Formula & Space group & Method & V/N [Å^3/atom] \\
\hline
1T-VSe$_{2}$ & P$\bar{3}$m1, trigonal & r2SCAN+rVV10 & 20.5 \\